RbSr2TaO5 in Immm, (100) surface, 8.0 Å film by HSE06 -> ionisation energy 4.45 eV